Calculated properties

r²SCAN gives Ti₂Pd₃In (P3̄m1) an imaginary part of the interband dielectric function at 3 eV of 14 and an imaginary part of the interband dielectric function at 5 eV of 8.8. r²SCAN predicts that Eu₂VO₄(CO₃) (P1̄) has a Eu 5d orbital occupancy per atom of 0.9, an occupied Eu 5d band centre relative to EF of -5.13 eV, a Eu 4f orbital occupancy per atom of 6.6, an occupied Eu 4f band centre relative to EF of -0.71 eV, a V 3d orbital occupancy per atom of 3.0 and an occupied V 3d band centre relative to EF of -5.64 eV. r²SCAN+U gives Sr2MnNpO6 (P21/c) a magnitude of the Mn spin magnetic moment with spin-orbit coupling of 4.08 μB, a magnitude of the Np spin magnetic moment with spin-orbit coupling of 1.27 μB and a total spin mag. moment incl. SO coupling of 5.93 μB per formula unit. r²SCAN+U gives PbFeNpO6 (P-31c) a formation enthalpy of -2.12 eV per atom. r²SCAN predicts that YCo₄Zn₈ (I4/mmm) has a resistivity–mean free path product along the worst axis of 25.2 ×10⁻¹⁶ Ω m² and a transport spin polarization of 49 %. r²SCAN+rVV10 gives LaScSb (I4/mmm) a Sb 5s orbital occupancy per atom of 1.5, an occupied Sb 5s band centre relative to EF of -9.77 eV, a Sb 5p orbital occupancy per atom of 3.8 and an occupied Sb 5p band centre relative to EF of -3.04 eV. r²SCAN+U+rVV10 predicts that Rb₃CrCl₇ (P4/mbm) has a Rb 4p orbital occupancy per atom of 6.0, an occupied Rb 4p band centre relative to EF of -8.59 eV, a Cr 3d orbital occupancy per atom of 4.5, an occupied Cr 3d band centre relative to EF of -2.37 eV, a Cl 3p orbital occupancy per atom of 5.5 and an occupied Cl 3p band centre relative to EF of -1.43 eV. r²SCAN+rVV10 predicts that Y₄PTeSe₂ (P2/m) has a calculated band gap including spin-orbit coupling of 0.00 eV. r²SCAN+U+rVV10 shifted to the HSE06 gap gives Cs₂NaMoBr₆ (Fm3̄m) a direct-transition absorption onset at α = 10 × 10⁴ cm⁻¹ of 4.15 eV, an absorption coefficient at 589 nm from direct transitions of 0.00 per μm and a maximum theoretical PV efficiency for a 0.5-micrometer-thick absorber (direct absorption only) of 0.6 %. r²SCAN predicts that ScTaB₄ (Immm) has a calculated band gap including spin-orbit coupling of 0.00 eV. r²SCAN gives RaZr(PO₄)₂ (C2/m) a b-axis hole mass mh,b of 1.8 mₑ, a hole effective mass mh* at 10° to the [101̄] axis of 3.2 mₑ and a hole effective mass mh* at 6° to the [101] axis of 22 mₑ. r²SCAN predicts that AlB2-type GdB₂ has a ħω_p of 5.07 eV, a Fermi velocity vF (rms) of 5.36 ×10⁵ m/s, a product of resistivity and mean free path of 11.5 ×10⁻¹⁶ Ω m², a minimum plasma frequency of 4.95 eV, a Drude plasma energy (maximum over directions) of 5.13 eV and a best-axis ρλ of 11.5 ×10⁻¹⁶ Ω m².